Computed values

rock-salt AgBr (Fm-3m), (001) surface, 8.8 Å film / PBE+D3(BJ) / specific surface energy: 0.34 J/m²
SnGeO4 (Cmmm), (010) surface, 9.8 Å film / PBE+D3(BJ) (remark: doubtful: it includes the strain energy of another functional's geometry) / specific surface energy: 1.34 J/m²
NaLiSiH6 (F-43m), (110) surface, 7.5 Å film / DFT-LDA (remark: doubtful: it includes the strain energy of another functional's geometry) / specific surface energy: 0.48 J/m²
Si2CGe (Pmn21), (100) surface, 5.1 Å film / GGA-PBEsol / specific surface energy: 1.41 J/m²
Cd2AsCl(11-20) slab (P3m1, #156), film 8.9 angstroms in thickness / MACE-MPA-0 (machine-learned potential) / specific surface energy: 0.05 J/m²
CuGaPCl(11-20) slab (R3m, #160), film 7.7 angstroms in thickness / SevenNet-l3i5+D3(BJ) (machine-learned potential) / specific surface energy: 0.61 J/m²
Al2Cu (Immm), (110) surface, 11.3 Å film / DFT-LDA (remark: doubtful: it includes the strain energy of another functional's geometry) / specific surface energy: 0.94 J/m²
AlCu(11-20) slab (P-6m2, #187), film 8.3 angstroms in thickness / DFT-LDA (remark: doubtful: it includes the strain energy of another functional's geometry) / specific surface energy: 1.30 J/m²
In3Ga2As3Sb2(11-20) slab (R3m, #160), film 6.6 angstroms in thickness / SCAN (remark: doubtful: it includes the strain energy of another functional's geometry) / specific surface energy: 0.53 J/m²
TiPdAlAs (Pmn21), (100) surface, 5.4 Å film / PET-MAD-S 1.6 (machine-learned potential) / specific surface energy: 1.27 J/m²
HfNi2Sb(10-10) slab (P63/mmc, #194), film 7.3 angstroms in thickness / GGA-PBE / specific surface energy: 1.85 J/m²
GeSiC(010) slab (Imm2, #44), film 6.8 angstroms in thickness / PBE+D3(BJ) / specific surface energy: 1.76 J/m²
RuCoAl4(11-20) slab (R-3m, #166), film 6.1 angstroms in thickness / GGA-PBE / specific surface energy: 1.44 J/m²
wurtzite indium antimonide(11-20) slab (P63mc, #186), film 7.0 angstroms in thickness / PET-OMAD-S (machine-learned potential) / specific surface energy: 0.39 J/m²
CoNiSi4(11-20) slab (R-3m, #166), film 3.8 angstroms in thickness / SevenNet-0 (machine-learned potential) / specific surface energy: 1.07 J/m²
CrB-type nickel monoboride(001) slab, film 8.9 angstroms in thickness / GGA-PBEsol / specific surface energy: 2.81 J/m²